DFT results

Formula	Symmetry	Case	Functional	Remark	Result
4H-SiC	P6$_{3}$mc	H$_{i}$–C$_{Si}$ center, 4H polytype, charge -1, Cs symmetry, local vibrational mode: the highest of 3, mainly a stretch of C-H	HSE06 at r²SCAN's lattice	rough, as the stretch pulls hard on its neighbours	harmonic frequency ω 2698 cm-1
clean silicon (100) surface with p(2×2) dimer buckling	-	gain peak (mostly the antisymmetric deformation of CH3 bonded to N; the highest in wavenumber of 3 such) in the infrared difference spectrum (after less before, reacting groups only, field normal to the surface, 20 cm-1 line width) of the step Hf(NEtMe)4 → Hf(NEtMe)3* + NEtMe*, 1.2 nm² supercell	r²SCAN+rVV10	the product may have lower forms	harmonic frequency ω 1497 cm-1
β-Si3N4(0001) with 6.0 NH2 and 6.0 NH per nm²	-	band of the symmetric N-H stretch of NH2 bonded to Si (2 modes per cell) at the reacting site after the step N-H* + Hf(NMe2)4 → N-Hf(NMe2)3* + HNMe2, 1.5 nm² cell	rev-vdW-DF2	such values missed their lab check in r2SCAN+rVV10; the product may have lower forms	harmonic band position averaged over modes with intensities as weights 3395 cm-1
gaseous CoClBr⁻	-	triplet, anion of: bromochlorocobalt	ωB97X-D3(BJ)	-	harmonic vibrational frequency of mode 1 of 4 (ascending order) 90 cm-1; harmonic vibrational frequency of mode 2 of 4 (ascending order) 90 cm-1; harmonic vibrational frequency of mode 3 of 4 (ascending order) 219 cm-1; harmonic vibrational frequency of mode 4 of 4 (ascending order) 371 cm-1
low quartz (SiO$_{2}$)	-	F$_{O}$–F$_{O}$ center, charge 0, C1 symmetry, local vibrational mode: the only one, mainly a stretch of Si-F, in a phonon gap	HSE06 at r²SCAN's lattice	its lab check passed, but had no case like this; the structure may be metastable in r2SCAN	harmonic frequency ω 954 cm-1
hydroxylated m-HfO$_{2}$($\bar{1}$11) with 2.3 terminal and 2.3 bridging OH groups per nm²	-	band of the O-H stretch of OH bonded to Hf (one mode per cell) at the reacting site before the step O-H* + WF6 → O-WF5* + HF, 1.3 nm² supercell	GGA-PBEsol	such values missed their lab check in r2SCAN+rVV10	harmonic frequency ω 3704 cm-1
α-Al$_{2}$O$_{3}$	R$\bar{3}$c	C$_{O}$ defect, charge -1, C2 symmetry, local vibrational mode: the highest of 2	PBEsol at r²SCAN's lattice	its lab check passed, but had no case like this	harmonic frequency ω 969 cm-1
otherwise H-covered Ge(001)-2×1, with its top layer of Si	-	band of the Si-H stretch of SiH2 bonded to two Ge (the higher in wavenumber of 2 such; one mode per cell) at the reacting site before the step Cl* + H* → HCl(g) (with both atoms from the first of two neighbouring top atoms that aren't dimerised (SiH-Cl and SiH-H); each site atom also has an outer H), 2.6 nm² supercell	GGA-PBEsol	-	harmonic frequency ω 2140 cm-1
gaseous WHF⁻	-	quartet, anion of: fluorohydridotungsten	ωB97X-D3(BJ)	a ground state's spin is unsure	harmonic vibrational frequency of mode 1 of 3 (ascending order) 361 cm-1; harmonic vibrational frequency of mode 2 of 3 (ascending order) 564 cm-1; harmonic vibrational frequency of mode 3 of 3 (ascending order) 1726 cm-1
anatase TiO$_{2}$	-	H$_{i}$–H$_{i}$ center, charge +2, C2h symmetry, local vibrational mode: the highest of 4, shared by the defect's H and H	RPBE at r²SCAN's lattice	-	harmonic frequency ω 3508 cm-1
rock-salt MgO	-	Vac$_{O}$–B$_{Mg}$ center, charge +3, Cs symmetry, local vibrational mode: the 2nd highest of 4	RPBE at r²SCAN's lattice	its lab check passed, but had no case like this	harmonic frequency ω 1121 cm-1
cuprite Cu$_{2}$O	-	N$_{O}$ defect, charge -1, Td symmetry, local vibrational mode: the only one, 3-fold degenerate	HSE06 at r²SCAN's lattice	its lab check passed, but had no case like this	harmonic frequency ω 705 cm-1